1. tetragonal ordered Si1.5Ge0.5C(100) (I-4m2), slab thickness = 6.5 Å: DFT (PBE) density of states within about 0.2 eV of the Fermi level 0.201 states/eV per atom
2. tetragonal CrSi2(110) (I4/mmm), slab thickness = 8.6 Å: DFT (PBEsol) (remark: doubtful) density of states within about 0.2 eV of the Fermi level 0.709 states/eV per atom
3. monoclinic La5Ca(010) (C2/m), slab thickness = 5.6 Å: DFT (PBE) density of states within about 0.2 eV of the Fermi level 2.169 states/eV per atom
4. rhombohedral SnAgTeSe(11-20) (R3m), slab thickness = 4.2 Å: WC density of states within about 0.2 eV of the Fermi level 0.608 states/eV per atom
5. rhombohedral AlSb (R-3m): r²SCAN+D3(BJ) density of states within about 0.2 eV of the Fermi level 0.426 states/eV per atom, mean Fermi velocity 11.06 10⁵ m/s
6. hexagonal Hf2S(10-10) (P63/mmc), slab thickness = 5.9 Å: DFT (PBE) density of states within about 0.2 eV of the Fermi level 1.233 states/eV per atom
7. PtPd3Te4, (10-10) slab, about 7 Å thick, with selenium in place of the outermost tellurium: DFT (PBEsol) density of states within about 0.2 eV of the Fermi level 0.661 states/eV per atom
8. cubic NiSi2(110) (Fm-3m), slab thickness = 9.6 Å: DFT (PBE) density of states within about 0.2 eV of the Fermi level 0.336 states/eV per atom